- TlZnInCl<sub>6</sub> (thallium zinc indium chloride) (space group P312): r²SCAN+rVV10 NN Zn–Cl separation 2.46 Å, NN In–Cl separation 2.53 Å, NN Tl–Cl separation 3.15 Å
- Sr<sub>2</sub>PbTiO<sub>6</sub> (strontium lead titanium oxide) (space group P2<sub>1</sub>/c): r2SCAN NN Ti–O separation 1.96 Å, NN Pb–O separation 2.16 Å, NN Sr–O separation 2.52 Å
- Sc-V-Ru compound ScVRu (space group Cmcm): r2SCAN NN V–Ru separation 2.51 Å, NN Sc–Ru separation 2.71 Å
- NbIBr3Cl (space group P-1): r²SCAN+rVV10 NN Nb–Cl separation 2.33 Å, NN Nb–Br separation 2.43 Å, NN Nb–I separation 2.63 Å
- Cu3Si (space group Fm-3m): r2SCAN shortest Cu–Cu distance 2.48 Å, NN Cu–Si separation 2.48 Å
- NaBa<sub>4</sub>Ga<sub>2</sub>B<sub>8</sub>O<sub>18</sub>Br<sub>3</sub> (space group P4<sub>2</sub>nm): r2SCAN NN B–O separation 1.36 Å, NN Ga–O separation 1.83 Å, NN Na–O separation 2.52 Å, NN Ba–O separation 2.79 Å, NN Na–Br separation 2.88 Å, NN Ba–Br separation 3.21 Å
- BaLaPdS3 (space group Cmcm): r²SCAN+rVV10 NN Pd–S separation 2.42 Å, NN La–S separation 2.86 Å, NN Ba–S separation 3.14 Å
- LaInPo<sub>2</sub> (space group Amm2): r²SCAN+rVV10 NN In–Po separation 2.95 Å, NN La–In separation 3.35 Å
- SrCuAu4Al2 (space group R-3m): r2SCAN NN Au–Al separation 2.62 Å, NN Cu–Au separation 2.64 Å, NN Sr–Au separation 3.26 Å
- Lu<sub>2</sub>FeTiO<sub>6</sub> (lutetium iron titanium oxide) (space group P-1): r²SCAN+U NN Ti–O separation 1.95 Å, NN Fe–O separation 2.07 Å, NN Lu–O separation 2.15 Å
- K<sub>6</sub>Cu<sub>2</sub>O<sub>5</sub> (potassium copper oxide) (space group C2/m): r2SCAN NN Cu–O separation 1.84 Å, NN K–O separation 2.57 Å
- LiEu<sub>2</sub>Ge<sub>3</sub> (lithium europium germanide) (space group Pnnm): r2SCAN shortest Ge–Ge distance 2.45 Å, NN Li–Ge separation 2.71 Å, NN Eu–Ge separation 3.00 Å
- FeNi<sub>9</sub>Sb<sub>2</sub> (iron nickel antimonide) (space group P4/mmm): r2SCAN NN Fe–Ni separation 2.47 Å, shortest Ni–Ni distance 2.47 Å, NN Ni–Sb separation 2.58 Å
- V-Os compound V<sub>8</sub>Os (space group I4/mmm): r2SCAN shortest V–V distance 2.56 Å, NN V–Os separation 2.59 Å
- Co<sub>2</sub>ZnGe (cobalt zinc germanide) (space group P4/mmm): r2SCAN NN Co–Ge separation 2.42 Å, NN Co–Zn separation 2.53 Å
- Fr3HI2 (space group P-3m1): r²SCAN+rVV10 NN Fr–H separation 3.37 Å, NN Fr–I separation 3.86 Å